First-principles data

According to r²SCAN, K₃ReClF₆ (P4/mbm, no. 127) has a valence-band effective DOS at 300 K of 3.5e+21 cm^-3, a ΔE to next VB (same spin) of 0.00 eV and a ΔE to VB top of opposite spin of 2.15 eV.

According to r²SCAN, Rb₃HSe₂O₈ (C2/m, no. 12) has an electron m* (∥ a) of 0.55 m₀, an effective electron mass along c* of 0.60 m₀ and an electron effective mass me* along the b direction of 0.60 m₀.

According to r²SCAN, Hf4Co3Ir (R-3m) has a C11 of 283 GPa, a C12 of 113 GPa, a C13 of 112 GPa, a C33 of 280 GPa, a C44 of 85.5 GPa and a C14 of 0.5 GPa.

At the r²SCAN+U level, K₂VO(P₂O₇) (P4bm, no. 100) shows a mh* (ab plane) of 4.1 m₀.

According to r²SCAN shifted to the HSE06 gap, the terbium erbium silver sulfide TbErAg₂S₄ (Cmm2, no. 35) has an a-axis refractive index at 589 nm of 2.81, a refractive index at 589 nm for light polarized along b of 2.81 and a nc(589 nm) of 2.73.

At the r²SCAN+U+rVV10 level, chalcophanite (ZnMn₃O₇·3H₂O) shows a Mn quadrupolar coupling magnitude of 14.1 MHz and a max. NQR freq. (Mn) of 3.93 MHz.

According to r²SCAN, Hf3NbSn2C2 (P3m1) has a C11 of 252 GPa, a C12 of 101 GPa, a C13 of 103 GPa, a C33 of 280 GPa, a C44 of 107 GPa and a C14 of -1.2 GPa.

According to r²SCAN, the Ti-Ta-Rh compound TiTaRh₆ (P4/mmm, no. 123) has a DOS at the Fermi level (SOC included) of 0.57 per eV per atom and an E_coh with spin-orbit coupling of 6.13 eV atom⁻¹.

At the r²SCAN level, the Ni-Ir-Zn compound Ni₂IrZn (Cmmm, no. 65) shows a Zn quadrupolar coupling magnitude of 12.7 MHz and a max. NQR freq. (Zn) of 3.40 MHz.

According to r²SCAN+rVV10, the rubidium lithium thorium selenide Rb₂Li₂ThSe₄ (C2/m, no. 12) has a Li quadrupolar coupling magnitude of 0.037 MHz, a max. NQR freq. (Li) of 0.020 MHz, an EFG tensor eigenvalue Vzz for Th of 14.8 ×10²¹ V/m², an asymmetry parameter η of the Th EFG tensor of 0.24, a Th quadrupolar coupling magnitude of 1110 MHz and a max. NQR freq. (Th) of 329 MHz.

At the r²SCAN+rVV10 level, TlSbP₂Se₆ (P2₁, no. 4) shows a V/N of 27 Å3/atom.

According to r²SCAN+U, the calcium chromium fluoride CaCrF₆ (R3̄, no. 148) has a Cr quadrupolar coupling magnitude of 38.8 MHz, a max. NQR freq. (Cr) of 19.4 MHz, an EFG tensor eigenvalue Vzz for F of 10.2 ×10²¹ V/m² and an asymmetry parameter η of the F EFG tensor of 0.28.

At the r²SCAN+rVV10 level, the silver tantalum telluride AgTa₂Te₄ (Pm, no. 6) shows an Ag 4d projected DOS at the Fermi level (states/eV per Ag atom) of 0.066, a Ta 5d projected DOS at the Fermi level (states/eV per Ta atom) of 0.79, a Te 5s projected DOS at the Fermi level (states/eV per Te atom) of 0.009 and a Te 5p projected DOS at the Fermi level (states/eV per Te atom) of 0.23.

According to r²SCAN shifted to the HSE06 gap, NaEuBO₃ (C2/m, no. 12) has a refractive index at 589 nm for light polarized along b of 1.80, a principal refractive index at 589 nm (axis close to the bc-plane normal) of 1.85 and a refractive index at 589 nm at 3° to the c axis of 1.90.

According to r²SCAN, the cesium iridium oxide CsIrO₄ (I4₁/a, no. 88) has an absolute local spin moment on Ir including SOC of 0.54 μ_B and an absolute local spin moment on O including SOC of 0.24 μ_B.

According to r²SCAN, the silver copper indium fluoride AgCuInF₆ (C2/c, no. 15) has a hole mass mh at 12 degrees from [101̄] of 3.6 m₀, a hole mass along the b-axis of 5.2 m₀ and a hole mass mh at 19 degrees from [101] of 23 m₀.